Computed values

When a bilayer with germanium diiodide on top of lead iodide is calculated with r²SCAN+rVV10, the binding energy E$_b$ is 8.91 meV/Å^2, the vertical distance between the layers is 3.76 Å and the interface dipole potential step is -0.00436 eV.

We ran r²SCAN+rVV10 on molybdenum diselenide (0001) [P6$_3$/mmc] covered by cesium lead bromide (110) [Pm$\bar{3}$m] and found that its ideal work of separation (W$_{sep}$) is 0.184 J/m², its shortest interatomic distance across the interface is 3.41 Å and its interfacial dipole energy is 0.112 eV.